Computed values

## AgZn₂InSe₄ (Pmn2₁, orthorhombic), light: sun, lifetime: 1, gap: HSE06, bands: semilocal
AMSET (on r2SCAN's bands) results
mobility of electrons in the cell: 626.0 cm²/(V s)
mobility of holes in the cell: 31.2 cm²/(V s)